With r2SCAN+D3(BJ), we obtain for triclinic C₁₄H₁₆Ag₂N₆O₈ (No. 2) (pressurized to 4 GPa) a longest center-to-vertex distance in the N coordination polyhedron of 1.378 Å and a volumetric strain of -14.11 %.